Computed values

At the HSE level, H incorporated on the O sublattice in rutile (titanium dioxide) (remark: this method missed its lab check on levels) shows a zero phonon line (hole capture at charge 0) of 3.11 eV, a relaxation energy (hole capture at charge 0) of 0.95 eV, a mean phonon energy (hole capture at charge 0) of 85 meV, a lower bound on the Huang Rhys factor (hole capture at charge 0) of 11.2, a classical barrier to nonradiative capture (hole capture at charge 0) of 1.24 eV and an emission peak if radiative (hole capture at charge 0) of 2.17 eV. According to r²SCAN with HSE06 band edges, Cd incorporated on the Si sublattice in 3C-silicon carbide has a zero phonon line (hole capture at charge -1) of 1.26 eV, a relaxation energy (hole capture at charge -1) of 0.24 eV, a mean phonon energy (hole capture at charge -1) of 72 meV, a lower bound on the Huang Rhys factor (hole capture at charge -1) of 3.3, a classical barrier to nonradiative capture (hole capture at charge -1) of 1.11 eV and an emission width at 300 K (hole capture at charge -1) of 0.33 eV. According to HSE, Si in an interstitial position in ceria (cerium dioxide) (Fm-3m) (remark: a lower state may be missing; this method missed its lab check on levels) has a zero phonon line (hole capture at charge +3) of 2.90 eV, a relaxation energy (hole capture at charge +3) of 0.97 eV, a mean phonon energy (hole capture at charge +3) of 65 meV, a lower bound on the Huang Rhys factor (hole capture at charge +3) of 14.9, a classical barrier to nonradiative capture (hole capture at charge +3) of 0.96 eV and an emission peak if radiative (hole capture at charge +3) of 1.93 eV. According to r²SCAN with HSE06 band edges, W in an interstitial position in β-gallium(III) oxide (C2/m) (remark: a lower state may be missing; an unsure finite-size correction) has a zero phonon line (hole capture at charge +4) of 2.15 eV, a relaxation energy (hole capture at charge +4) of 0.91 eV, a mean phonon energy (hole capture at charge +4) of 76 meV, a lower bound on the Huang Rhys factor (hole capture at charge +4) of 11.8, a classical barrier to nonradiative capture (hole capture at charge +4) of 0.43 eV and an emission width at 300 K (hole capture at charge +4) of 0.65 eV. At the HSE level, Si incorporated on the P sublattice in zinc-blende indium phosphide (F-43m) (remark: not checked against measurements) shows a zero phonon line (electron capture at charge 0) of 1.11 eV, a relaxation energy (electron capture at charge 0) of 0.18 eV, a mean phonon energy (electron capture at charge 0) of 29 meV, a lower bound on the Huang Rhys factor (electron capture at charge 0) of 6.1, a classical barrier to nonradiative capture (electron capture at charge 0) of 1.25 eV and an emission peak if radiative (electron capture at charge 0) of 0.94 eV. At the DD-RSH-CAM level, Sr incorporated on the Ge sublattice in zinc-blende GeSi (F-43m) (remark: not converged with the cell's size) shows a zero phonon line (electron capture at charge 0) of 0.59 eV, a relaxation energy (electron capture at charge 0) of 0.15 eV, a mean phonon energy (electron capture at charge 0) of 24 meV, a lower bound on the Huang Rhys factor (electron capture at charge 0) of 6.2, a classical barrier to nonradiative capture (electron capture at charge 0) of 0.32 eV and an emission peak if radiative (electron capture at charge 0) of 0.44 eV. According to HSE, a substitutional O impurity in carbon (Fd-3m) has a zero phonon line (electron capture at charge +1) of 3.28 eV, a relaxation energy (electron capture at charge +1) of 0.86 eV, a mean phonon energy (electron capture at charge +1) of 37 meV, a lower bound on the Huang Rhys factor (electron capture at charge +1) of 23.6, a classical barrier to nonradiative capture (electron capture at charge +1) of 1.69 eV and an emission peak if radiative (electron capture at charge +1) of 2.42 eV. According to DD-RSH-CAM, B in an interstitial position in B-tantala (C2/c) (remark: a lower state may be missing; a less sure level; this method missed its lab check on levels) has a zero phonon line (hole capture at charge +2) of 4.72 eV, a relaxation energy (hole capture at charge +2) of 0.93 eV, a mean phonon energy (hole capture at charge +2) of 93 meV, a lower bound on the Huang Rhys factor (hole capture at charge +2) of 9.9, a classical barrier to nonradiative capture (hole capture at charge +2) of 3.88 eV and an emission peak if radiative (hole capture at charge +2) of 3.79 eV. At the HSE level, P on F's site in rutile MgF2 (P42/mnm) shows a zero phonon line (hole capture at charge +1) of 4.85 eV, a relaxation energy (hole capture at charge +1) of 3.04 eV, an emission peak if radiative (hole capture at charge +1) of 1.81 eV and an emission width at 300 K (hole capture at charge +1) of 1.01 eV. According to r²SCAN with HSE06 band edges, Ni incorporated on the Ga sublattice in zinc-blende gallium phosphide (remark: this method missed its lab check on levels) has a zero phonon line (electron capture at charge 0) of 1.60 eV, a relaxation energy (electron capture at charge 0) of 0.22 eV, a mean phonon energy (electron capture at charge 0) of 28 meV, a lower bound on the Huang Rhys factor (electron capture at charge 0) of 7.7, a classical barrier to nonradiative capture (electron capture at charge 0) of 2.20 eV and an emission width at 300 K (electron capture at charge 0) of 0.26 eV. At the r²SCAN with HSE06 band edges level, Co in an interstitial position in ScAl7N8 (scandium aluminum nitride) (Cm) (atomically ordered alloy) (remark: a lower state may be missing) shows a zero phonon line (electron capture at charge +2) of 3.20 eV, a relaxation energy (electron capture at charge +2) of 0.66 eV, a mean phonon energy (electron capture at charge +2) of 81 meV, a lower bound on the Huang Rhys factor (electron capture at charge +2) of 8.1, a classical barrier to nonradiative capture (electron capture at charge +2) of 2.46 eV and an emission width at 300 K (electron capture at charge +2) of 0.57 eV. At the r²SCAN with HSE06 band edges level, B incorporated on the W sublattice in tungsten(VI) oxide (P21/c) shows a zero phonon line (electron capture at charge -2) of 1.71 eV, a relaxation energy (electron capture at charge -2) of 1.11 eV, a mean phonon energy (electron capture at charge -2) of 82 meV, a lower bound on the Huang Rhys factor (electron capture at charge -2) of 13.6 and a classical barrier to nonradiative capture (electron capture at charge -2) of 0.08 eV. According to HSE, Cr incorporated on the Cd sublattice in zinc-blende cadmium sulphide (remark: this method missed its lab check on levels) has a zero phonon line (electron capture at charge +1) of 1.25 eV, a relaxation energy (electron capture at charge +1) of 0.53 eV, a mean phonon energy (electron capture at charge +1) of 33 meV, a lower bound on the Huang Rhys factor (electron capture at charge +1) of 16.2, a classical barrier to nonradiative capture (electron capture at charge +1) of 0.25 eV and an emission peak if radiative (electron capture at charge +1) of 0.72 eV. According to HSE, W incorporated on the Hf sublattice in HZO (P-1) (atomically ordered alloy) has a zero phonon line (hole capture at charge +1) of 2.90 eV, a relaxation energy (hole capture at charge +1) of 0.86 eV, a mean phonon energy (hole capture at charge +1) of 80 meV, a lower bound on the Huang Rhys factor (hole capture at charge +1) of 10.8, a classical barrier to nonradiative capture (hole capture at charge +1) of 1.21 eV and an emission peak if radiative (hole capture at charge +1) of 2.04 eV. According to r²SCAN with HSE06 band edges + a polaron self-interaction correction, Be incorporated on the Al sublattice in α-aluminum oxide (R-3c) (remark: this method missed its lab check on levels) has a zero phonon line (electron capture at charge 0) of 5.99 eV, a relaxation energy (electron capture at charge 0) of 1.43 eV, a mean phonon energy (electron capture at charge 0) of 79 meV, a lower bound on the Huang Rhys factor (electron capture at charge 0) of 18.0, a classical barrier to nonradiative capture (electron capture at charge 0) of 3.62 eV and an emission width at 300 K (electron capture at charge 0) of 0.83 eV. At the DD-RSH-CAM level, Hf on Ga's site in GaAl7N8 (Cm) (an ordered alloy) (remark: a lower state may be missing; this method missed its lab check on levels) shows a zero phonon line (hole capture at charge 0) of 5.42 eV, a relaxation energy (hole capture at charge 0) of 1.10 eV, a mean phonon energy (hole capture at charge 0) of 75 meV, a lower bound on the Huang Rhys factor (hole capture at charge 0) of 14.7, a classical barrier to nonradiative capture (hole capture at charge 0) of 4.22 eV and an emission peak if radiative (hole capture at charge 0) of 4.31 eV. According to r²SCAN with HSE06 band edges, As in an interstitial position in monoclinic hafnia (remark: a lower state may be missing) has a zero phonon line (hole capture at charge -3) of 4.00 eV, a relaxation energy (hole capture at charge -3) of 1.02 eV, a mean phonon energy (hole capture at charge -3) of 49 meV, a lower bound on the Huang Rhys factor (hole capture at charge -3) of 20.7, a classical barrier to nonradiative capture (hole capture at charge -3) of 2.18 eV and an emission width at 300 K (hole capture at charge -3) of 0.61 eV. At the r²SCAN with HSE06 band edges level, Ru on Ti's site in tetragonal BaTiO3 (P4mm) (remark: the perfect host is probably unstable at 0 K; a charge may not be stable) shows a zero phonon line (hole capture at charge 0) of 2.07 eV, a relaxation energy (hole capture at charge 0) of 0.79 eV, a mean phonon energy (hole capture at charge 0) of 72 meV, a lower bound on the Huang Rhys factor (hole capture at charge 0) of 11.0, a classical barrier to nonradiative capture (hole capture at charge 0) of 0.52 eV and an emission width at 300 K (hole capture at charge 0) of 0.60 eV. According to r²SCAN+rVV10 with HSE06 band edges, Sn incorporated on the Te sublattice in zinc-blende ZnTe has a zero phonon line (electron capture at charge 0) of 1.37 eV, a relaxation energy (electron capture at charge 0) of 0.25 eV, a mean phonon energy (electron capture at charge 0) of 18 meV, a lower bound on the Huang Rhys factor (electron capture at charge 0) of 13.7, a classical barrier to nonradiative capture (electron capture at charge 0) of 1.24 eV and an emission width at 300 K (electron capture at charge 0) of 0.27 eV. At the r²SCAN+rVV10 with HSE06 band edges level, interstitial W in trigonal Te (P3121) (remark: an unsure finite-size correction; a lower state may be missing; a charge may not be stable; this method missed its lab check on levels) shows a zero phonon line (electron capture at charge +2) of 0.35 eV, a relaxation energy (electron capture at charge +2) of 0.06 eV and an emission width at 300 K (electron capture at charge +2) of 0.13 eV. At the DD-RSH-CAM level, a substitutional Li impurity in diamond cubic silicon (Fd-3m) shows a zero phonon line (hole capture at charge -1) of 0.62 eV, a relaxation energy (hole capture at charge -1) of 0.13 eV, a mean phonon energy (hole capture at charge -1) of 44 meV, a lower bound on the Huang Rhys factor (hole capture at charge -1) of 3.0, a classical barrier to nonradiative capture (hole capture at charge -1) of 0.44 eV and an emission peak if radiative (hole capture at charge -1) of 0.49 eV. According to r²SCAN with HSE06 band edges, Cr incorporated on the Ga sublattice in wurtzite gallium nitride (P63mc) (remark: this method missed its lab check on levels) has a zero phonon line (hole capture at charge 0) of 2.37 eV, a relaxation energy (hole capture at charge 0) of 0.59 eV, a mean phonon energy (hole capture at charge 0) of 76 meV, a lower bound on the Huang Rhys factor (hole capture at charge 0) of 7.8, a classical barrier to nonradiative capture (hole capture at charge 0) of 1.33 eV and an emission width at 300 K (hole capture at charge 0) of 0.53 eV. According to r²SCAN with HSE06 band edges, Ru incorporated on the In sublattice in bixbyite indium(III) oxide (Ia-3) (Wyckoff 8a site, 6-fold coordinated by O, mean neighbour distance 2.18 Å) has a zero phonon line (hole capture at charge +1) of 1.68 eV, a relaxation energy (hole capture at charge +1) of 0.54 eV, a mean phonon energy (hole capture at charge +1) of 64 meV, a lower bound on the Huang Rhys factor (hole capture at charge +1) of 8.5, a classical barrier to nonradiative capture (hole capture at charge +1) of 0.60 eV and an emission width at 300 K (hole capture at charge +1) of 0.48 eV. At the r²SCAN with HSE06 band edges level, Se incorporated on the N sublattice in alpha-silicon nitride (P31c) (6c Wyckoff site, 3 Si neighbors, mean distance 1.73 Å) (remark: this method missed its lab check on levels) shows a zero phonon line (hole capture at charge -1) of 4.06 eV, a relaxation energy (hole capture at charge -1) of 1.48 eV, a mean phonon energy (hole capture at charge -1) of 83 meV, a lower bound on the Huang Rhys factor (hole capture at charge -1) of 17.8, a classical barrier to nonradiative capture (hole capture at charge -1) of 1.12 eV and an emission width at 300 K (hole capture at charge -1) of 0.86 eV. At the HSE level, Pd incorporated on the B sublattice in h-boron nitride (P63/mmc) shows a zero phonon line (hole capture at charge -1) of 2.90 eV, a relaxation energy (hole capture at charge -1) of 0.46 eV, a mean phonon energy (hole capture at charge -1) of 108 meV, a lower bound on the Huang Rhys factor (hole capture at charge -1) of 4.3, a classical barrier to nonradiative capture (hole capture at charge -1) of 3.21 eV and an emission peak if radiative (hole capture at charge -1) of 2.44 eV. At the DD-RSH-CAM level, P on O's site in wurtzite ZnO (P63mc) (remark: this method missed its lab check on levels) shows a zero phonon line (hole capture at charge -1) of 2.75 eV, a relaxation energy (hole capture at charge -1) of 0.68 eV, a mean phonon energy (hole capture at charge -1) of 53 meV, a lower bound on the Huang Rhys factor (hole capture at charge -1) of 12.8, a classical barrier to nonradiative capture (hole capture at charge -1) of 1.56 eV and an emission peak if radiative (hole capture at charge -1) of 2.06 eV. At the r²SCAN with HSE06 band edges + a polaron self-interaction correction level, Li in an interstitial position in zirconium silicate (I41/amd) (remark: a lower state may be missing) shows a zero phonon line (hole capture at charge 0) of 5.29 eV, a relaxation energy (hole capture at charge 0) of 0.83 eV, a mean phonon energy (hole capture at charge 0) of 93 meV, a lower bound on the Huang Rhys factor (hole capture at charge 0) of 8.8, a classical barrier to nonradiative capture (hole capture at charge 0) of 6.03 eV and an emission width at 300 K (hole capture at charge 0) of 0.67 eV. At the HSE level, Fe incorporated on the Mg sublattice in magnesium oxide (Fm-3m) (remark: this method missed its lab check on levels) shows a zero phonon line (electron capture at charge +1) of 3.58 eV, a relaxation energy (electron capture at charge +1) of 1.24 eV, a mean phonon energy (electron capture at charge +1) of 77 meV, a lower bound on the Huang Rhys factor (electron capture at charge +1) of 16.0, a classical barrier to nonradiative capture (electron capture at charge +1) of 1.11 eV and an emission peak if radiative (electron capture at charge +1) of 2.34 eV. At the DD-RSH-CAM level, Ag in an interstitial position in sinoite (disilicon dinitride oxide) (remark: a lower state may be missing; the carriers may be the host's own; a charge may not be stable; this method missed its lab check on levels) shows a zero phonon line (hole capture at charge 0) of 6.15 eV, a relaxation energy (hole capture at charge 0) of 1.07 eV, a mean phonon energy (hole capture at charge 0) of 72 meV, a lower bound on the Huang Rhys factor (hole capture at charge 0) of 14.8, a classical barrier to nonradiative capture (hole capture at charge 0) of 6.03 eV and an emission peak if radiative (hole capture at charge 0) of 5.08 eV. At the DD-RSH-CAM level, Ca incorporated on the In sublattice in InAl7N8 (indium aluminum nitride) (Cm) (atomically ordered alloy) (remark: a lower state may be missing; this method missed its lab check on levels) shows a zero phonon line (electron capture at charge 0) of 3.45 eV, a relaxation energy (electron capture at charge 0) of 0.84 eV, a mean phonon energy (electron capture at charge 0) of 71 meV, a lower bound on the Huang Rhys factor (electron capture at charge 0) of 11.8, a classical barrier to nonradiative capture (electron capture at charge 0) of 2.05 eV and an emission peak if radiative (electron capture at charge 0) of 2.62 eV. According to HSE, Hf incorporated on the Al sublattice in normal spinel magnesium aluminate (remark: a lower state may be missing; this method missed its lab check on levels) has a zero phonon line (hole capture at charge 0) of 6.30 eV, a relaxation energy (hole capture at charge 0) of 1.29 eV, a mean phonon energy (hole capture at charge 0) of 76 meV, a lower bound on the Huang Rhys factor (hole capture at charge 0) of 17.1, a classical barrier to nonradiative capture (hole capture at charge 0) of 4.83 eV and an emission peak if radiative (hole capture at charge 0) of 5.00 eV. At the r²SCAN with HSE06 band edges level, Ni in an interstitial position in rhombohedral aluminium fluoride (remark: a lower state may be missing; an unsure finite-size correction) shows a zero phonon line (electron capture at charge +2) of 5.52 eV, a relaxation energy (electron capture at charge +2) of 2.07 eV, a mean phonon energy (electron capture at charge +2) of 61 meV, a lower bound on the Huang Rhys factor (electron capture at charge +2) of 33.9, a classical barrier to nonradiative capture (electron capture at charge +2) of 1.44 eV and an emission width at 300 K (electron capture at charge +2) of 0.92 eV.